Simulation summary

ZnCd2MgO4 (Pm), (100) plane strained biaxially by -1.6% by PBE+D4 -> hole mass (harmonic mean over directions) 0.381 m_e